Relaxed structures from a DFT study of these cases, among others:
- a bilayer of ZrSSe (Se-Zr-S from the bottom) on ZrS2 in AbC AbC stacking; sites lettered from the bottom, anions in capitals, strained to a common lattice
- a bilayer of ZrSSe (Se-Zr-S from the bottom) on ZrS2 in AbC BcA stacking; sites lettered from the bottom, anions in capitals, strained to a common lattice
- a bilayer of ZrSSe (Se-Zr-S from the bottom) on ZrS2 midway between AbC AbC and AbC BcA stacking; sites lettered from the bottom, anions in capitals, strained to a common lattice
- a bilayer of ZrSSe (Se-Zr-S from the bottom) on ZrS2 in AbC CaB stacking; sites lettered from the bottom, anions in capitals, strained to a common lattice
- a bilayer of ZrSSe (Se-Zr-S from the bottom) on ZrS2 sliding from AbC AbC to AbC BcA stacking; sites lettered from the bottom, anions in capitals, strained to a common lattice
- a bilayer of ZrSSe (Se-Zr-S from the bottom) on ZrS2 with its upper layer shifted 1/6 of the cell's long diagonal from AbC CaB stacking; sites lettered from the bottom, anions in capitals, strained to a common lattice
- a bilayer of ZrSSe (Se-Zr-S from the bottom) on ZrS2 with its upper layer shifted 5/12 of the cell's long diagonal from AbC CaB stacking; sites lettered from the bottom, anions in capitals, strained to a common lattice
- a bilayer of ZrSSe (Se-Zr-S from the bottom) on ZrS2 with its upper layer shifted 7/12 of the cell's long diagonal from AbC CaB stacking; sites lettered from the bottom, anions in capitals, strained to a common lattice

They can include metastable forms, forms that only their symmetry keeps from distorting, and reference structures, such as a clean host or a free molecule. Many lattices were held, and may come from another functional.

A free-standing sheet (3 S, 1 Se and 2 Zr atoms), relaxed in r2SCAN+rVV10:
6
Lattice="3.2078 -1.852 0 3.2078 1.852 0 0 0 24" pbc="T T F"
S 0 0 7.235
Zr 2.139 0 8.665
S 4.277 0 10.094
Se 4.277 0 13.731
Zr 0 0 15.362
S 2.139 0 16.765

A free-standing sheet (3 S, 1 Se and 2 Zr atoms), relaxed in r2SCAN+rVV10 with the layers' lateral shift held:
6
Lattice="3.2078 -1.852 0 3.2078 1.852 0 0 0 24" pbc="T T F"
S 0 0 7.358
Zr 2.142 0 8.788
S 4.273 0 10.217
Se 5.351 0 13.608
Zr 1.066 0 15.239
S 3.207 0 16.642

A free-standing sheet (3 S, 1 Se and 2 Zr atoms), relaxed in r2SCAN+rVV10:
6
Lattice="3.2078 -1.852 0 3.2078 1.852 0 0 0 24" pbc="T T F"
S 0 0 7.53
Zr 2.139 0 8.959
S 4.277 0 10.39
Se 0 0 13.435
Zr 2.139 0 15.067
S 4.277 0 16.47

A free-standing sheet (3 S, 1 Se and 2 Zr atoms), relaxed in r2SCAN+rVV10 with the layers' lateral shift held:
6
Lattice="3.2078 -1.852 0 3.2078 1.852 0 0 0 24" pbc="T T F"
S 6.414 0 7.494
Zr 2.138 0 8.924
S 4.279 0 10.354
Se 0.532 0 13.472
Zr 2.675 0 15.103
S 4.813 0 16.506

A free-standing sheet (3 S, 1 Se and 2 Zr atoms), relaxed in r2SCAN+rVV10 with the layers' lateral shift held:
6
Lattice="3.2078 -1.852 0 3.2078 1.852 0 0 0 24" pbc="T T F"
S 6.415 0 7.451
Zr 2.139 0 8.881
S 4.278 0 10.311
Se 1.068 0 13.514
Zr 3.208 0 15.146
S 5.347 0 16.549

A free-standing sheet (3 S, 1 Se and 2 Zr atoms), relaxed in r2SCAN+rVV10 with the layers' lateral shift held:
6
Lattice="3.2078 -1.852 0 3.2078 1.852 0 0 0 24" pbc="T T F"
S 0 0 7.445
Zr 2.14 0 8.875
S 4.276 0 10.304
Se 1.604 0 13.52
Zr 3.742 0 15.153
S 5.881 0 16.555

A free-standing sheet (3 S, 1 Se and 2 Zr atoms), relaxed in r2SCAN+rVV10:
6
Lattice="3.2078 -1.852 0 3.2078 1.852 0 0 0 24" pbc="T T F"
S 0 0 7.456
Zr 2.139 0 8.886
S 4.277 0 10.316
Se 2.139 0 13.509
Zr 4.277 0 15.142
S 0 0 16.544

A free-standing sheet (3 S, 1 Se and 2 Zr atoms), relaxed in r2SCAN+rVV10 with the layers' lateral shift held:
6
Lattice="3.2078 -1.852 0 3.2078 1.852 0 0 0 24" pbc="T T F"
S 0 0 7.342
Zr 2.135 0 8.772
S 4.281 0 10.201
Se 3.204 0 13.624
Zr 5.349 0 15.256
S 1.07 0 16.658

A free-standing sheet (1 S, 1 Se and 1 Zr atoms), relaxed in rev-vdW-DF2:
3
Lattice="3.1913 -1.8425 0 3.1913 1.8425 0 0 0 18" pbc="T T F"
S 0 0 7.465
Zr 2.128 0 8.877
Se 4.255 0 10.534

A free-standing sheet (3 S, 1 Se and 2 Zr atoms), relaxed in rev-vdW-DF2:
6
Lattice="3.1913 -1.8425 0 3.1913 1.8425 0 0 0 24" pbc="T T F"
S 0 0 7.259
Zr 2.128 0 8.703
S 4.255 0 10.148
Se 4.255 0 13.672
Zr 0 0 15.328
S 2.128 0 16.742

A free-standing sheet (3 S, 1 Se and 2 Zr atoms), relaxed in rev-vdW-DF2 with the layers' lateral shift held:
6
Lattice="3.1913 -1.8425 0 3.1913 1.8425 0 0 0 24" pbc="T T F"
S 0 0 7.376
Zr 2.131 0 8.821
S 4.251 0 10.266
Se 5.324 0 13.554
Zr 1.06 0 15.21
S 3.19 0 16.624

A free-standing sheet (3 S, 1 Se and 2 Zr atoms), relaxed in rev-vdW-DF2:
6
Lattice="3.1913 -1.8425 0 3.1913 1.8425 0 0 0 24" pbc="T T F"
S 0 0 7.546
Zr 2.128 0 8.99
S 4.255 0 10.439
Se 0 0 13.383
Zr 2.128 0 15.04
S 4.255 0 16.455

A free-standing sheet (3 S, 1 Se and 2 Zr atoms), relaxed in rev-vdW-DF2 with the layers' lateral shift held:
6
Lattice="3.1913 -1.8425 0 3.1913 1.8425 0 0 0 24" pbc="T T F"
S 6.381 0 7.509
Zr 2.127 0 8.954
S 4.257 0 10.401
Se 0.529 0 13.42
Zr 2.662 0 15.077
S 4.788 0 16.491

A free-standing sheet (3 S, 1 Se and 2 Zr atoms), relaxed in rev-vdW-DF2 with the layers' lateral shift held:
6
Lattice="3.1913 -1.8425 0 3.1913 1.8425 0 0 0 24" pbc="T T F"
S 6.381 0 7.462
Zr 2.129 0 8.906
S 4.255 0 10.353
Se 1.062 0 13.468
Zr 3.192 0 15.125
S 5.319 0 16.538

A free-standing sheet (3 S, 1 Se and 2 Zr atoms), relaxed in rev-vdW-DF2 with the layers' lateral shift held:
6
Lattice="3.1913 -1.8425 0 3.1913 1.8425 0 0 0 24" pbc="T T F"
S 6.382 0 7.451
Zr 2.129 0 8.896
S 4.254 0 10.342
Se 1.596 0 13.478
Zr 3.723 0 15.136
S 5.851 0 16.549

A free-standing sheet (3 S, 1 Se and 2 Zr atoms), relaxed in rev-vdW-DF2:
6
Lattice="3.1913 -1.8425 0 3.1913 1.8425 0 0 0 24" pbc="T T F"
S 0 0 7.463
Zr 2.128 0 8.907
S 4.255 0 10.354
Se 2.128 0 13.466
Zr 4.255 0 15.124
S 0 0 16.537

A free-standing sheet (3 S, 1 Se and 2 Zr atoms), relaxed in rev-vdW-DF2 with the layers' lateral shift held:
6
Lattice="3.1913 -1.8425 0 3.1913 1.8425 0 0 0 24" pbc="T T F"
S 0.001 0 7.357
Zr 2.123 0 8.801
S 4.259 0 10.246
Se 3.187 0 13.574
Zr 5.322 0 15.23
S 1.065 0 16.644

A free-standing sheet (3 S, 1 Se and 2 Zr atoms), relaxed in optB86b-vdW:
6
Lattice="3.1872 -1.8401 0 3.1872 1.8401 0 0 0 24" pbc="T T F"
S 0 0 7.253
Zr 2.125 0 8.7
S 4.25 0 10.146
Se 4.25 0 13.674
Zr 0 0 15.331
S 2.125 0 16.748

A free-standing sheet (3 S, 1 Se and 2 Zr atoms), relaxed in optB86b-vdW with the layers' lateral shift held:
6
Lattice="3.1872 -1.8401 0 3.1872 1.8401 0 0 0 24" pbc="T T F"
S 0.001 0 7.369
Zr 2.128 0 8.816
S 4.245 0 10.263
Se 5.317 0 13.557
Zr 1.059 0 15.215
S 3.186 0 16.631

A free-standing sheet (3 S, 1 Se and 2 Zr atoms), relaxed in optB86b-vdW:
6
Lattice="3.1872 -1.8401 0 3.1872 1.8401 0 0 0 24" pbc="T T F"
S 0 0 7.537
Zr 2.125 0 8.984
S 4.25 0 10.434
Se 0 0 13.387
Zr 2.125 0 15.046
S 4.25 0 16.463

A free-standing sheet (3 S, 1 Se and 2 Zr atoms), relaxed in optB86b-vdW with the layers' lateral shift held:
6
Lattice="3.1872 -1.8401 0 3.1872 1.8401 0 0 0 24" pbc="T T F"
S 6.373 0 7.502
Zr 2.125 0 8.948
S 4.251 0 10.398
Se 0.528 0 13.423
Zr 2.658 0 15.082
S 4.782 0 16.499

A free-standing sheet (3 S, 1 Se and 2 Zr atoms), relaxed in optB86b-vdW with the layers' lateral shift held:
6
Lattice="3.1872 -1.8401 0 3.1872 1.8401 0 0 0 24" pbc="T T F"
S 6.373 0 7.454
Zr 2.126 0 8.901
S 4.25 0 10.349
Se 1.061 0 13.471
Zr 3.188 0 15.13
S 5.312 0 16.546

A free-standing sheet (3 S, 1 Se and 2 Zr atoms), relaxed in optB86b-vdW with the layers' lateral shift held:
6
Lattice="3.1872 -1.8401 0 3.1872 1.8401 0 0 0 24" pbc="T T F"
S -0.001 0 7.444
Zr 2.126 0 8.891
S 4.248 0 10.339
Se 1.594 0 13.481
Zr 3.718 0 15.14
S 5.843 0 16.556

A free-standing sheet (3 S, 1 Se and 2 Zr atoms), relaxed in optB86b-vdW:
6
Lattice="3.1872 -1.8401 0 3.1872 1.8401 0 0 0 24" pbc="T T F"
S 0 0 7.456
Zr 2.125 0 8.902
S 4.25 0 10.351
Se 2.125 0 13.469
Zr 4.25 0 15.129
S 0 0 16.544

A free-standing sheet (3 S, 1 Se and 2 Zr atoms), relaxed in optB86b-vdW with the layers' lateral shift held:
6
Lattice="3.1872 -1.8401 0 3.1872 1.8401 0 0 0 24" pbc="T T F"
S 0 0 7.351
Zr 2.121 0 8.797
S 4.253 0 10.245
Se 3.183 0 13.575
Zr 5.315 0 15.233
S 1.063 0 16.65

A free-standing sheet (2 S and 1 Zr atoms), relaxed in LDA:
3
Lattice="3.1447 -1.8156 0 3.1447 1.8156 0 0 0 17" pbc="T T F"
S 0 0 7.067
Zr 2.096 0 8.5
S 4.193 0 9.933

A free-standing sheet (1 S, 1 Se and 1 Zr atoms), relaxed in LDA:
3
Lattice="3.1447 -1.8156 0 3.1447 1.8156 0 0 0 18" pbc="T T F"
S 0 0 7.479
Zr 2.096 0 8.879
Se 4.193 0 10.52

A free-standing sheet (3 S, 1 Se and 2 Zr atoms), relaxed in LDA:
6
Lattice="3.1447 -1.8156 0 3.1447 1.8156 0 0 0 24" pbc="T T F"
S 0 0 7.35
Zr 2.096 0 8.784
S 4.193 0 10.218
Se 4.193 0 13.608
Zr 0 0 15.248
S 2.096 0 16.65

A free-standing sheet (3 S, 1 Se and 2 Zr atoms), relaxed in LDA with the layers' lateral shift held:
6
Lattice="3.1447 -1.8156 0 3.1447 1.8156 0 0 0 24" pbc="T T F"
S 0 0 7.47
Zr 2.1 0 8.903
S 4.19 0 10.339
Se 5.244 0 13.487
Zr 1.046 0 15.128
S 3.144 0 16.53

A free-standing sheet (3 S, 1 Se and 2 Zr atoms), relaxed in LDA:
6
Lattice="3.1447 -1.8156 0 3.1447 1.8156 0 0 0 24" pbc="T T F"
S 0 0 7.65
Zr 2.096 0 9.082
S 4.193 0 10.524
Se 0 0 13.305
Zr 2.096 0 14.948
S 4.193 0 16.35

A free-standing sheet (3 S, 1 Se and 2 Zr atoms), relaxed in LDA with the layers' lateral shift held:
6
Lattice="3.1447 -1.8156 0 3.1447 1.8156 0 0 0 24" pbc="T T F"
S 6.288 0 7.612
Zr 2.097 0 9.045
S 4.194 0 10.485
Se 0.522 0 13.343
Zr 2.622 0 14.986
S 4.718 0 16.388

A free-standing sheet (3 S, 1 Se and 2 Zr atoms), relaxed in LDA with the layers' lateral shift held:
6
Lattice="3.1447 -1.8156 0 3.1447 1.8156 0 0 0 24" pbc="T T F"
S 6.288 0 7.557
Zr 2.098 0 8.99
S 4.193 0 10.428
Se 1.047 0 13.399
Zr 3.146 0 15.042
S 5.242 0 16.443

A free-standing sheet (3 S, 1 Se and 2 Zr atoms), relaxed in LDA with the layers' lateral shift held:
6
Lattice="3.1447 -1.8156 0 3.1447 1.8156 0 0 0 24" pbc="T T F"
S 6.288 0 7.54
Zr 2.099 0 8.972
S 4.192 0 10.409
Se 1.572 0 13.417
Zr 3.669 0 15.06
S 5.765 0 16.461

A free-standing sheet (3 S, 1 Se and 2 Zr atoms), relaxed in LDA:
6
Lattice="3.1447 -1.8156 0 3.1447 1.8156 0 0 0 24" pbc="T T F"
S 0 0 7.548
Zr 2.096 0 8.98
S 4.193 0 10.417
Se 2.096 0 13.408
Zr 4.193 0 15.052
S 0 0 16.452

A free-standing sheet (3 S, 1 Se and 2 Zr atoms), relaxed in LDA with the layers' lateral shift held:
6
Lattice="3.1447 -1.8156 0 3.1447 1.8156 0 0 0 24" pbc="T T F"
S 0.002 0 7.444
Zr 2.092 0 8.877
S 4.196 0 10.313
Se 3.143 0 13.513
Zr 5.243 0 15.154
S 1.048 0 16.556

A free-standing sheet (3 S, 1 Se and 2 Zr atoms), relaxed in r2SCAN+rVV10 with the layers' lateral shift held:
6
Lattice="3.2078 -1.852 0 3.2078 1.852 0 0 0 24" pbc="T T F"
S 3.207 1.85 7.412
Zr 2.139 -0.002 8.841
S 4.277 0.004 10.271
Se 1.069 0.459 13.554
Zr 3.208 0.465 15.186
S 5.346 0.465 16.588
